* strontianite (strontium carbonate): DFT-r2SCAN C44 38.9 GPa, C55 35.9 GPa, C66 28.1 GPa